DFT results

Within HISS, orthorhombic Mn-Fe-In-Ga compound MnFeInGa (Pmmm) is found to have a net magnetization of 1.69 μB/atom.
monoclinic Co-Ni compound CoNi₃ (C2/m) was studied in PBEsol, where its net magnetization equals 0.88 μB/atom. As measured, Co0.25Ni0.75 (alloy, Fm-3m) has a saturation moment per atom of 0.89 μB.
cubic Mg-Zr-Co compound MgZrCo₄ (F4̄3m) was studied in HSE06, where its net magnetization equals 1.05 μB/atom.
Within HSE06, trigonal ordered MnSe₀.₁₂₅Te₀.₈₇₅ (P3m1) (fixed Zn₈SeTe₇ cell) is found to have a net magnetization of 2.50 μB/atom.